Rb2PbGe2Te4 in No. 12 was studied in GGA-PBEsol, where its average volume per atom equals 34 Å³/atom. Within DFT-LDA, GaLuO3 in No. 160 is found to have an average volume per atom of 12 Å³/atom. Within HSE06 hybrid DFT, SiTe2 in No. 205 (uniaxial [111] strain of +0.8%) is found to have an average volume per atom of 25 Å³/atom. Cs2GeCl5Br in No. 107 (uniaxial [001] strain of +3%) was studied in PET-OMAD-S (machine-learned potential), where its average volume per atom equals 31 Å³/atom. InGaTe2 in No. 23 was studied in r2SCAN meta-GGA, where its average volume per atom equals 31 Å³/atom. Within HSE06 hybrid DFT, Cd2Pb2SeTe3 in No. 42 is found to have an average volume per atom of 39 Å³/atom. Within r2SCAN meta-GGA, Ti3CoPt2Si3 in No. 156 ((0001) in-plane biaxial strain of -2%) is found to have an average volume per atom of 16 Å³/atom. Within GGA-PBEsol, BaCaMnO4 in No. 107 is found to have an average volume per atom of 13 Å³/atom.